Computed values

- orthorhombic CuAgV2O6 (space group Immm): PET-MAD-S 1.6 (machine-learned potential) (remark: doubtful: the cell and its end members may not have kept one structure) CuVO3–AgVO3 mixing energy (Im-3 endmembers as reference) -14.97 meV/atom
- monoclinic Au6Cu5In (space group P2/m), (001)-oriented surface, slab thickness = 6.6 Å: PBEsol surface energy γ 1.35 J/m²
- tetragonal ordered BaAg2Sn0.5Ge1.5 (space group P-4m2), V_{Ag}^0 defect (site 2 of 3), 40-site supercell: r2SCAN electronic density of states near the Fermi level (within about 0.4 eV) 0.499 states/eV per atom
- CrMn2C (space group Cmcm), neutral O interstitial, 24-atom cell, from the pure elements: PBEsol formation energy -0.10 eV